According to DFT-r2SCAN, a substitutional calcium impurity at the indium site in cubic indium germanate (1 of 8 replaced) has a M_tot per cell of 1 μB and a largest atomic spin magnetic moment of 0.076 μB.
According to DFT-HSE06, HgZn4Se2Te3 (space group R3m, #160) has a calculated smallest direct gap of 0.632 eV.